{"compound": "wurtzite AlN co-doped with Ca (16.7% of cation sites) and Hf (16.7% of cation sites)", "system": "(0001) film, εxx = εyy = -2%, single SQS cell (Al32Ca8Hf8N48), single ferroelectric domain", "method": "GGA-PBEsol", "remark": "the same calculation in r2SCAN+rVV10 missed its lab check", "d33,f along the film normal [pm/V]": 5.50}
{"compound": "O-deficient orthorhombic Pca2_1 ZrO2 with uncompensated vacancies on 1.56% of the O sites", "system": "(001) film, ε_biaxial = +2%, Zr32O63 per cell, monodomain, long axis ∥ x_1, P (vs. fluorite) along +x_3", "method": "LDA", "remark": "not checked against measurements", "d33,f along the film normal [pm/V]": -8.12}
{"compound": "wurtzite ZnO doped with 8.33% Ca on the cation sites", "system": "(0001) film, εxx = εyy = 0%, single SQS cell (Zn44Ca4O48), single ferroelectric domain", "method": "LDA", "remark": "the same calculation in r2SCAN+rVV10 missed its lab check", "d33,f along the film normal [pm/V]": 7.35}
{"compound": "wurtzite GaN doped with 8.33% B on the cation sites", "system": "(0001) film, εxx = εyy = -3%, single SQS cell (Ga44B4N48), single ferroelectric domain", "method": "r²SCAN", "remark": "the same calculation in r2SCAN+rVV10 missed its lab check; functionals disagree widely", "d33,f along the film normal [pm/V]": -0.18}
{"compound": "wurtzite AlN doped with 16.7% La on the cation sites", "system": "(0001) film, εxx = εyy = -1%, single SQS cell (Al40La8N48), single ferroelectric domain", "method": "LDA", "remark": "the same calculation in r2SCAN+rVV10 missed its lab check", "d33,f along the film normal [pm/V]": 3.89}
{"compound": "wurtzite AlN doped with 16.7% Gd on the cation sites", "system": "(0001) film, εxx = εyy = 0%, single SQS cell (Al40Gd8N48), single ferroelectric domain", "method": "GGA-PBEsol", "remark": "the same calculation in r2SCAN+rVV10 missed its lab check", "d33,f along the film normal [pm/V]": 6.18}
{"compound": "wurtzite AlN doped with 50% Sc on the cation sites", "system": "(0001) film, εxx = εyy = +2%, single SQS cell (Al24Sc24N48), single ferroelectric domain", "method": "r²SCAN+rVV10", "remark": "not checked against measurements", "d33,f along the film normal [pm/V]": 51.47}
{"compound": "polar orthorhombic Hf0.5Zr0.5O2 with Si substituting for 6.25% of the cations", "system": "(111) film with εxx = εyy = -2% in the film plane, one quasirandom Hf15Zr15Si2O64 supercell, monodomain, index 1 for the long axis, index 3 for the polarization direction relative to fluorite", "method": "GGA-PBEsol", "remark": "not checked against measurements", "d33,f along the film normal [pm/V]": -11.58}
{"compound": "wurtzite AlN doped with 8.33% Lu on the cation sites", "system": "(0001) film, εxx = εyy = -1%, single SQS cell (Al44Lu4N48), single ferroelectric domain", "method": "LDA", "remark": "the same calculation in r2SCAN+rVV10 missed its lab check", "d33,f along the film normal [pm/V]": 4.70}
{"compound": "Hf0.5Zr0.5O2:Y (Pca2₁, 6.25% cation-site substitution, 1.56% of O sites vacant for charge balance)", "system": "(111) film with εxx = εyy = +3% in the film plane, one quasirandom Hf15Zr15Y2O63 supercell, monodomain, index 1 for the long axis, index 3 for the polarization direction relative to fluorite", "method": "GGA-PBEsol", "remark": "not checked against measurements", "d33,f along the film normal [pm/V]": 2.72}
{"compound": "polar orthorhombic HfO2 (space group Pca2₁)", "system": "single-domain (111) epitaxial film at -2% in-plane biaxial strain, 1 ∥ long axis, 3 ∥ polarization defined relative to the fluorite phase", "method": "GGA-PBEsol", "remark": "not checked against measurements", "d33,f along the film normal [pm/V]": -2.52}
{"compound": "wurtzite-phase AlN", "system": "monodomain (0001) layer at a biaxial strain of +1%", "method": "GGA-PBEsol", "remark": "not checked against measurements", "d33,f along the film normal [pm/V]": 5.50}
{"compound": "O-deficient orthorhombic Pca2_1 HfO2 with uncompensated vacancies on 3.12% of the O sites", "system": "(001) film, ε_biaxial = -2%, Hf32O62 per cell, monodomain, long axis ∥ x_1, P (vs. fluorite) along +x_3", "method": "r²SCAN+rVV10", "remark": "not checked against measurements", "d33,f along the film normal [pm/V]": -2.71}
{"compound": "polar Pca2₁ HfO2 with cation-site fractions of 6.25% Y and 6.25% Ta", "system": "(001) film with εxx = εyy = -2% in the film plane, one quasirandom Hf28Y2Ta2O64 supercell, monodomain, index 1 for the long axis, index 3 for the polarization direction relative to fluorite", "method": "r²SCAN", "remark": "not checked against measurements", "d33,f along the film normal [pm/V]": -1.57}
{"compound": "HfO2:Ba (Pca2₁, 3.12% cation-site substitution, 1.56% of O sites vacant for charge balance)", "system": "(111) film with εxx = εyy = -1% in the film plane, one quasirandom Hf31BaO63 supercell, monodomain, index 1 for the long axis, index 3 for the polarization direction relative to fluorite", "method": "r²SCAN+rVV10", "remark": "not checked against measurements", "d33,f along the film normal [pm/V]": -2.68}
{"compound": "ZrO2:Ga (Pca2₁, 6.25% cation-site substitution, 1.56% of O sites vacant for charge balance)", "system": "(001) film with εxx = εyy = -1% in the film plane, one quasirandom Zr30Ga2O63 supercell, monodomain, index 1 for the long axis, index 3 for the polarization direction relative to fluorite", "method": "r²SCAN+rVV10", "remark": "not checked against measurements", "d33,f along the film normal [pm/V]": -2.31}
{"compound": "wurtzite AlN co-doped with Ca (8.33% of cation sites) and Ti (8.33% of cation sites)", "system": "(0001) film, εxx = εyy = +1%, single SQS cell (Al40Ca4Ti4N48), single ferroelectric domain", "method": "LDA", "remark": "the same calculation in r2SCAN+rVV10 missed its lab check", "d33,f along the film normal [pm/V]": 8.32}
{"compound": "Pca2_1 Hf0.5Zr0.5O2:Si with 6.25% Si on the cation sublattice and 1.56% uncompensated O vacancies on the O sublattice", "system": "fully relaxed, one Hf15Zr15Si2O63 special quasirandom structure (SQS), single-domain, x_1 along the long axis and x_3 along P, with P referenced to fluorite", "method": "HSE", "remark": "not checked against measurements; the polar phase is strongly distorted", "effective thin-film piezoelectric constant d33,f, clamped in plane, along c [pm/V]": -15.24}
{"compound": "wurtzite Al0.75Sc0.25N with Y on 16.7% of the cation sites", "system": "(0001) film at -1% biaxial strain, one quasi-random Al28Sc12Y8N48 cell, single domain", "method": "r²SCAN+rVV10", "remark": "this method missed its lab check", "d33,f along the film normal [pm/V]": 10.84}
{"compound": "wurtzite GaN co-doped with Ca (8.33% of cation sites) and Hf (8.33% of cation sites)", "system": "(0001) film, εxx = εyy = +2%, single SQS cell (Ga40Ca4Hf4N48), single ferroelectric domain", "method": "r²SCAN+rVV10", "remark": "this method missed its lab check", "d33,f along the film normal [pm/V]": 5.68}
{"compound": "cation-deficient wurtzite Al0.75Sc0.25N with 2.08% of cation sites vacant to compensate Zr on 6.25% of cation sites", "system": "(0001) film, εxx = εyy = +2%, single SQS cell (Al32Sc12Zr3N48), single ferroelectric domain", "method": "GGA-PBEsol", "remark": "the same calculation in r2SCAN+rVV10 missed its lab check; functionals disagree widely", "d33,f along the film normal [pm/V]": 31.74}
{"compound": "polar orthorhombic HfO2 with Ce substituting for 6.25% of the cations", "system": "(001) film with εxx = εyy = +2% in the film plane, one quasirandom Hf30Ce2O64 supercell, monodomain, index 1 for the long axis, index 3 for the polarization direction relative to fluorite", "method": "LDA", "remark": "not checked against measurements", "d33,f along the film normal [pm/V]": -5.96}
{"compound": "wurtzite AlN with Zn on 16.7% of the cation sites and Si on 16.7% of the cation sites", "system": "(0001) film at +3% biaxial strain, one quasi-random Al32Zn8Si8N48 cell, single domain", "method": "GGA-PBEsol", "remark": "the same calculation in r2SCAN+rVV10 missed its lab check", "d33,f along the film normal [pm/V]": 6.54}
{"compound": "polar orthorhombic (Pca21) HfO2 with Ti on 6.25% of the cation sites", "system": "(111) film at -2% biaxial strain, one quasi-random Hf30Ti2O64 cell, single domain, axis 1 the long one and 3 along the polarization as counted from fluorite", "method": "r²SCAN", "remark": "not checked against measurements", "d33,f along the film normal [pm/V]": -2.26}
{"compound": "wurtzite GaN co-doped with Mg (16.7% of cation sites) and Zr (16.7% of cation sites)", "system": "(0001) film, εxx = εyy = +2%, single SQS cell (Ga32Mg8Zr8N48), single ferroelectric domain", "method": "GGA-PBEsol", "remark": "the same calculation in r2SCAN+rVV10 missed its lab check", "d33,f along the film normal [pm/V]": 12.95}
{"compound": "ZrO2:Gd (Pca2₁, 12.5% cation-site substitution, 3.12% of O sites vacant for charge balance)", "system": "(111) film with εxx = εyy = 0% in the film plane, one quasirandom Zr28Gd4O62 supercell, monodomain, index 1 for the long axis, index 3 for the polarization direction relative to fluorite", "method": "LDA", "remark": "not checked against measurements; a more distorted form of the stress-free polar phase is lower; functionals disagree widely", "d33,f along the film normal [pm/V]": 2.07}
{"compound": "ZrO2:Ca (Pca2₁, 3.12% cation-site substitution, 1.56% of O sites vacant for charge balance)", "system": "(111) film with εxx = εyy = -2% in the film plane, one quasirandom Zr31CaO63 supercell, monodomain, index 1 for the long axis, index 3 for the polarization direction relative to fluorite", "method": "r²SCAN", "remark": "not checked against measurements", "d33,f along the film normal [pm/V]": -4.68}
{"compound": "wurtzite GaN with Zn on 16.7% of the cation sites and Zr on 16.7% of the cation sites", "system": "(0001) film at -2% biaxial strain, one quasi-random Ga32Zn8Zr8N48 cell, single domain", "method": "r²SCAN+rVV10", "remark": "this method missed its lab check", "d33,f along the film normal [pm/V]": 3.93}
{"compound": "wurtzite GaN with Y on 16.7% of the cation sites", "system": "(0001) film at -1% biaxial strain, one quasi-random Ga40Y8N48 cell, single domain", "method": "LDA", "remark": "the same calculation in r2SCAN+rVV10 missed its lab check", "d33,f along the film normal [pm/V]": 3.91}
{"compound": "polar orthorhombic ZrO2 (space group Pca2₁)", "system": "single-domain (111) epitaxial film at -3% in-plane biaxial strain, 1 ∥ long axis, 3 ∥ polarization defined relative to the fluorite phase", "method": "GGA-PBEsol", "remark": "not checked against measurements", "d33,f along the film normal [pm/V]": -4.50}
{"compound": "polar orthorhombic (Pca21) ZrO2 with Y on 6.25% of the cation sites and compensating vacancies on 1.56% of the O sites", "system": "(001) film at +1% biaxial strain, one quasi-random Zr30Y2O63 cell, single domain, axis 1 the long one and 3 along the polarization as counted from fluorite", "method": "LDA", "remark": "not checked against measurements", "d33,f along the film normal [pm/V]": -5.32}
{"compound": "polar orthorhombic (Pca21) Hf0.5Zr0.5O2 with Ga on 12.5% of the cation sites and compensating vacancies on 3.12% of the O sites", "system": "(001) film at 0% biaxial strain, one quasi-random Hf14Zr14Ga4O62 cell, single domain, axis 1 the long one and 3 along the polarization as counted from fluorite", "method": "GGA-PBEsol", "remark": "not checked against measurements", "d33,f along the film normal [pm/V]": -3.56}